First-principles data

Within GGA-PBEsol, Na$_2$LiMnH$_6$ (P$\bar{3}$m1, No. 164) is found to have a C$_{44}$ of 4.85 GPa, a largest local spin magnetic moment μ$_{spin}$ of 2.042 μ_B, a Poisson's ratio (Voigt–Reuss–Hill average) of 0.228, a longitudinal acoustic velocity (polycrystalline average) of 4.517 km s⁻¹, a transverse elastic wave velocity in the polycrystal of 2.681 km s⁻¹ and a θ$_D$^el of 396.2 K.
Pd$_{12}$In$_2$AlGa (I4/mmm, No. 139) was studied in SevenNet-l3i5 (machine-learned potential), where its C$_{44}$ equals 65.12 GPa, its Poisson's ratio (Voigt–Reuss–Hill average) equals 0.364, its longitudinal acoustic velocity (polycrystalline average) equals 4.539 km s⁻¹, its transverse elastic wave velocity in the polycrystal equals 2.099 km s⁻¹ and its θ$_D$^el equals 280.6 K.
Ni2CoTaO6 (R3) was studied in PET-OMat-S (machine-learned potential), where its C$_{44}$ equals 72.11 GPa, its Poisson's ratio (Voigt–Reuss–Hill average) equals 0.319, its longitudinal acoustic velocity (polycrystalline average) equals 6.296 km s⁻¹, its transverse elastic wave velocity in the polycrystal equals 3.249 km s⁻¹ and its θ$_D$^el equals 492.4 K.
Within GGA-PBEsol, CaAgPb2 (P4/nmm) is found to have a C$_{44}$ of 11.43 GPa, a Poisson's ratio (Voigt–Reuss–Hill average) of 0.353, a longitudinal acoustic velocity (polycrystalline average) of 2.736 km s⁻¹, a transverse elastic wave velocity in the polycrystal of 1.304 km s⁻¹ and a θ$_D$^el of 148.0 K.
Within PET-MAD-S 1.6 (machine-learned potential), LaPtAuGa$_2$ (P4/nmm, No. 129) is found to have a C$_{44}$ of 27.43 GPa, a Poisson's ratio (Voigt–Reuss–Hill average) of 0.393, a longitudinal acoustic velocity (polycrystalline average) of 3.424 km s⁻¹, a transverse elastic wave velocity in the polycrystal of 1.436 km s⁻¹ and a θ$_D$^el of 177.5 K.
Within PET-OMAD-S (machine-learned potential), In$_3$Ga$_2$BSb$_6$ (P3m1, No. 156) is found to have a C$_{44}$ of 19.73 GPa, a Poisson's ratio (Voigt–Reuss–Hill average) of 0.304, a Vickers hardness (empirical model) of 3.243 GPa, a longitudinal acoustic velocity (polycrystalline average) of 3.652 km s⁻¹, a transverse elastic wave velocity in the polycrystal of 1.936 km s⁻¹ and a θ$_D$^el of 208.3 K.
Within PET-OMat-S (machine-learned potential), Rb$_2$GeBr$_2$I$_2$ (I4/mmm, No. 139) is found to have a C$_{44}$ of 2.82 GPa, a Poisson's ratio (Voigt–Reuss–Hill average) of 0.305, a longitudinal acoustic velocity (polycrystalline average) of 2.389 km s⁻¹, a transverse elastic wave velocity in the polycrystal of 1.266 km s⁻¹ and a θ$_D$^el of 121.7 K.
TaW$_5$Mo$_4$ (P4/mmm, No. 123) was studied in PET-OMAD-S (machine-learned potential), where its C$_{44}$ equals 96.58 GPa, its Poisson's ratio (Voigt–Reuss–Hill average) equals 0.330, its longitudinal acoustic velocity (polycrystalline average) equals 5.095 km s⁻¹, its transverse elastic wave velocity in the polycrystal equals 2.565 km s⁻¹ and its θ$_D$^el equals 341.9 K.
Within PET-MAD-S 1.6 (machine-learned potential), Li$_2$CaAsP (I4mm, No. 107) is found to have a C$_{44}$ of 45.66 GPa, a Poisson's ratio (Voigt–Reuss–Hill average) of 0.153, a longitudinal acoustic velocity (polycrystalline average) of 6.060 km s⁻¹, a transverse elastic wave velocity in the polycrystal of 3.879 km s⁻¹ and a θ$_D$^el of 483.5 K.
TiTaSi (I4/mmm) was studied in PET-OMAD-S (machine-learned potential), where its C$_{44}$ equals 62.54 GPa and its Poisson's ratio (Voigt–Reuss–Hill average) equals 0.360.
CaIn$_2$As$_2$ (P6$_3$/mmc, No. 194) was studied in GGA-PBEsol, where its C$_{44}$ equals 28.22 GPa, its Poisson's ratio (Voigt–Reuss–Hill average) equals 0.248, its longitudinal acoustic velocity (polycrystalline average) equals 4.196 km s⁻¹, its transverse elastic wave velocity in the polycrystal equals 2.430 km s⁻¹ and its θ$_D$^el equals 270.2 K.
GeZrO$_3$ (R3m, No. 160) was studied in MACE-MPA-0 (machine-learned potential), where its C$_{44}$ equals 29.56 GPa, its Poisson's ratio (Voigt–Reuss–Hill average) equals 0.340, its longitudinal acoustic velocity (polycrystalline average) equals 5.923 km s⁻¹, its transverse elastic wave velocity in the polycrystal equals 2.917 km s⁻¹ and its θ$_D$^el equals 394.2 K.
Within EAM (force field), Ta$_5$W$_4$Al (P4/mmm, No. 123) is found to have a C$_{44}$ of 100.3 GPa, a Poisson's ratio (Voigt–Reuss–Hill average) of 0.319, a longitudinal acoustic velocity (polycrystalline average) of 4.396 km s⁻¹, a transverse elastic wave velocity in the polycrystal of 2.266 km s⁻¹ and a θ$_D$^el of 293.4 K.
TiMnInC (P63mc) was studied in SevenNet-0 (machine-learned potential), where its C$_{44}$ equals 45.68 GPa, its Poisson's ratio (Voigt–Reuss–Hill average) equals 0.284, its longitudinal acoustic velocity (polycrystalline average) equals 4.524 km s⁻¹, its transverse elastic wave velocity in the polycrystal equals 2.486 km s⁻¹ and its θ$_D$^el equals 348.8 K.
Within PET-OMat-S (machine-learned potential), MnNi5 (P-62m) is found to have a C$_{44}$ of 62.93 GPa, a Poisson's ratio (Voigt–Reuss–Hill average) of 0.210, a longitudinal acoustic velocity (polycrystalline average) of 4.889 km s⁻¹, a transverse elastic wave velocity in the polycrystal of 2.961 km s⁻¹ and a θ$_D$^el of 436.7 K.
Within MACE-MPA-0 (machine-learned potential), Ti3VCo4 (P4/mmm) is found to have a C$_{44}$ of 58.70 GPa and a Poisson's ratio (Voigt–Reuss–Hill average) of 0.410.
Within r2SCAN meta-GGA, fluorite-type PtAl$_2$ is found to have a C$_{44}$ of 50.35 GPa, a Poisson's ratio (Voigt–Reuss–Hill average) of 0.359, a longitudinal acoustic velocity (polycrystalline average) of 5.017 km s⁻¹, a transverse elastic wave velocity in the polycrystal of 2.355 km s⁻¹ and a θ$_D$^el of 306.2 K.
Within PET-MAD-S 1.6 (machine-learned potential), PbSn$_4$S$_5$ (R$\bar{3}$m, No. 166) is found to have a C$_{44}$ of 41.91 GPa, a Poisson's ratio (Voigt–Reuss–Hill average) of 0.288, a longitudinal acoustic velocity (polycrystalline average) of 4.054 km s⁻¹, a transverse elastic wave velocity in the polycrystal of 2.212 km s⁻¹ and a θ$_D$^el of 250.7 K.
Within PET-OMat-S (machine-learned potential), Ru$_4$FeGa$_5$ (P4/mmm, No. 123) is found to have a C$_{44}$ of 75.37 GPa, a Poisson's ratio (Voigt–Reuss–Hill average) of 0.323, a longitudinal acoustic velocity (polycrystalline average) of 5.060 km s⁻¹, a transverse elastic wave velocity in the polycrystal of 2.589 km s⁻¹ and a θ$_D$^el of 360.7 K.
Within MACE-MPA-0 (machine-learned potential), AgCu$_3$Sn$_3$ (I4mm, No. 107) is found to have a C$_{44}$ of 0.32 GPa and a Poisson's ratio (Voigt–Reuss–Hill average) of 0.454.
AgLi$_2$InF$_6$ (R3, No. 146) was studied in SevenNet-0 (machine-learned potential), where its C$_{44}$ equals 4.34 GPa, its Poisson's ratio (Voigt–Reuss–Hill average) equals 0.350, its longitudinal acoustic velocity (polycrystalline average) equals 2.805 km s⁻¹, its transverse elastic wave velocity in the polycrystal equals 1.348 km s⁻¹ and its θ$_D$^el equals 190.9 K.
KB2BiO6 (R-3) was studied in SevenNet-0 (machine-learned potential), where its C$_{44}$ equals 14.97 GPa, its Poisson's ratio (Voigt–Reuss–Hill average) equals 0.254, its longitudinal acoustic velocity (polycrystalline average) equals 4.007 km s⁻¹, its transverse elastic wave velocity in the polycrystal equals 2.302 km s⁻¹ and its θ$_D$^el equals 314.7 K.
Within MACE-MPA-0 (machine-learned potential), Ti$_2$MoPt (P4/mmm, No. 123) is found to have a C$_{44}$ of 54.25 GPa, a Poisson's ratio (Voigt–Reuss–Hill average) of 0.333, a longitudinal acoustic velocity (polycrystalline average) of 5.095 km s⁻¹, a transverse elastic wave velocity in the polycrystal of 2.548 km s⁻¹ and a θ$_D$^el of 339.4 K.
Within EAM (force field), Pd$_2$Al (P6$_3$/mmc, No. 194) is found to have a C$_{44}$ of 1.56 GPa, a Poisson's ratio (Voigt–Reuss–Hill average) of 0.441, a longitudinal acoustic velocity (polycrystalline average) of 3.935 km s⁻¹, a transverse elastic wave velocity in the polycrystal of 1.275 km s⁻¹ and a θ$_D$^el of 172.6 K.
Lu$_3$NiGa$_2$Ge$_3$ (P$\bar{6}$2m, No. 189) was studied in PET-OMat-S (machine-learned potential), where its C$_{44}$ equals 49.22 GPa, its Poisson's ratio (Voigt–Reuss–Hill average) equals 0.247, its longitudinal acoustic velocity (polycrystalline average) equals 3.863 km s⁻¹, its transverse elastic wave velocity in the polycrystal equals 2.240 km s⁻¹ and its θ$_D$^el equals 278.8 K.
Within PET-OMat-S (machine-learned potential), Pt$_5$NiGeSi$_2$ (I$\bar{4}$m2, No. 119) is found to have a C$_{44}$ of 49.44 GPa, a Poisson's ratio (Voigt–Reuss–Hill average) of 0.366, a longitudinal acoustic velocity (polycrystalline average) of 4.252 km s⁻¹, a transverse elastic wave velocity in the polycrystal of 1.955 km s⁻¹ and a θ$_D$^el of 261.6 K.
CsAcTe$_2$ (P6$_3$/mmc, No. 194) was studied in SevenNet-l3i5 (machine-learned potential), where its C$_{44}$ equals 8.54 GPa, its Poisson's ratio (Voigt–Reuss–Hill average) equals 0.327, its longitudinal acoustic velocity (polycrystalline average) equals 2.343 km s⁻¹, its transverse elastic wave velocity in the polycrystal equals 1.188 km s⁻¹ and its θ$_D$^el equals 110.0 K.
TiVS$_2$Se$_2$ (P$\bar{3}$m1, No. 164) was studied in DFT-LDA (remark: doubtful), where its C$_{44}$ equals 27.04 GPa and its Poisson's ratio (Voigt–Reuss–Hill average) equals 0.197.
L21 TiCu$_2$Al was studied in DFT-LDA, where its C$_{44}$ equals 115.2 GPa, its Poisson's ratio (Voigt–Reuss–Hill average) equals 0.319, its longitudinal acoustic velocity (polycrystalline average) equals 6.218 km s⁻¹, its transverse elastic wave velocity in the polycrystal equals 3.209 km s⁻¹ and its θ$_D$^el equals 457.8 K.
W$_3$Se$_4$ (R$\bar{3}$, No. 148) was studied in MACE-MPA-0 (machine-learned potential), where its C$_{44}$ equals 23.66 GPa, its Poisson's ratio (Voigt–Reuss–Hill average) equals 0.254, its longitudinal acoustic velocity (polycrystalline average) equals 2.318 km s⁻¹, its transverse elastic wave velocity in the polycrystal equals 1.331 km s⁻¹ and its θ$_D$^el equals 156.5 K.
In$_3$Ga$_2$Sb$_4$As (I$\bar{4}$m2, No. 119) was studied in PET-OMat-S (machine-learned potential), where its C$_{44}$ equals 28.94 GPa, its Poisson's ratio (Voigt–Reuss–Hill average) equals 0.274, its Vickers hardness (empirical model) equals 3.273 GPa, its longitudinal acoustic velocity (polycrystalline average) equals 3.611 km s⁻¹, its transverse elastic wave velocity in the polycrystal equals 2.014 km s⁻¹ and its θ$_D$^el equals 209.2 K.
Within PET-OMat-S (machine-learned potential), Ti$_2$CoZn (P4/mmm, No. 123) is found to have a C$_{44}$ of 35.02 GPa, a Poisson's ratio (Voigt–Reuss–Hill average) of 0.382, a longitudinal acoustic velocity (polycrystalline average) of 5.307 km s⁻¹, a transverse elastic wave velocity in the polycrystal of 2.319 km s⁻¹ and a θ$_D$^el of 320.8 K.